Calculated properties

crystal	case	functional	remark	base-10 logarithm of the limiting high-pressure rate constant k∞ in cm³ molecule⁻¹ s⁻¹ at 100 °C	base-10 logarithm of the limiting high-pressure rate constant k∞ in cm³ molecule⁻¹ s⁻¹ at 200 °C	base-10 logarithm of the limiting high-pressure rate constant k∞ in cm³ molecule⁻¹ s⁻¹ at 300 °C	base-10 logarithm of the limiting high-pressure rate constant k∞ in cm³ molecule⁻¹ s⁻¹ at 400 °C
protolytic elimination of CH4 from AlH(CH3)2 + H2 to form AlH2(CH3) in the gas phase	-	transition-state theory with Eckart tunneling on ωB97M-V//ωB97X-D3(BJ)	this method missed its lab check on rates	-27.6	-24.5	-22.3	-20.8
gas-phase protolysis TiCpCl3 + HCl → TiCl4 + CpH	-	transition-state theory with Eckart tunneling on r²SCAN-D4//ωB97X-D3(BJ)	the same calculation in ωB97M-V missed its lab check on rates	-30.2	-26.8	-24.5	-22.9
the gas-phase protolysis SiHCl2N(CH3)2 + HCl → SiCl3N(CH3)2 + H2	-	transition-state theory with Eckart tunneling on CCSD(T)//ωB97X-D3(BJ)	the same calculation in ωB97M-V missed its lab check on rates	-36.5	-31.7	-28.5	-26.2
the gas-phase ligand exchange SiH2Br2 + SiH4 → SiH3Br + SiH3Br	-	transition-state theory with Eckart tunneling on CCSD(T)//ωB97X-D3(BJ)	not checked against measurements; its basis overbinds saddles with such heavy atoms, so the barrier is probably too low	-38.4	-32.9	-29.3	-26.8
gas-phase protolysis Si(CH3)3(N(CH3)2) + CH3SH → Si(CH3)2(N(CH3)2)(SCH3) + CH4	-	transition-state theory with Eckart tunneling on PW6B95-D3(BJ)//ωB97X-D3(BJ)	the same calculation in ωB97M-V missed its lab check on rates	-42.9	-37.1	-33.3	-30.6
protolytic elimination of HF from WCl2F4 + HCl to form WCl3F3 in the gas phase	-	transition-state theory with Eckart tunneling on ωB97M-V//ωB97X-D3(BJ)	this method missed its lab check on rates	-28.0	-24.8	-22.8	-21.3
gas-phase reaction VOCl3 + SiH3N(CH3)2 → VO(N(CH3)2)Cl2 + SiH3Cl	-	transition-state theory with Eckart tunneling on PW6B95-D3(BJ)//ωB97X-D3(BJ)	not checked against measurements	-19.2	-18.6	-18.1	-17.8
homogeneous gas reaction BBr3 + SiF2 → BBr2SiBrF2 (bond insertion)	-	transition-state theory with Eckart tunneling on ωB97M-V//ωB97X-D3(BJ)	this method missed its lab check on rates; may be far slower at low pressure	-15.8	-15.4	-15.2	-15.0
the gas-phase protolysis MoO(NH2)2Cl2 + NH3 → MoO(NH2)3Cl + HCl	-	transition-state theory with Eckart tunneling on CCSD(T)//ωB97X-D3(BJ)	the same calculation in ωB97M-V missed its lab check on rates; a lower saddle may exist; its basis overbinds saddles with such heavy atoms, so the barrier is probably too low	-21.0	-19.5	-18.5	-17.8
gas-phase ligand-exchange reaction MoOF4 + SiH2I2 → MoOF3I + SiH2FI	-	transition-state theory with Eckart tunneling on ωB97M-V//ωB97X-D3(BJ)	not checked against measurements; part of the path wasn't followed, so the barrier may be higher	-21.6	-20.2	-19.3	-18.6
gas-phase ligand exchange Rh(acac)(cod) + AlCl3 → Rh(cod)Cl + Al(acac)Cl2	acac: acetylacetonate, cod: 1,5-cyclooctadiene	transition-state theory with Eckart tunneling on PW6B95-D3(BJ)//ωB97X-D3(BJ)	not checked against measurements; a lower saddle may exist; a far lower saddle may exist; overstated, as the saddle lies below the reactants	-10.0	-11.1	-11.8	-12.4
gas-phase ligand exchange Ti(N(CH3)2)2Cl2 + Al(CH3)3 → Ti(N(CH3)2)(CH3)Cl2 + Al(N(CH3)2)(CH3)2	-	transition-state theory with Eckart tunneling on PBE0-D3(BJ)//ωB97X-D3(BJ)	not checked against measurements; overstated, as the saddle lies below the reactants	-17.6	-17.2	-16.9	-16.6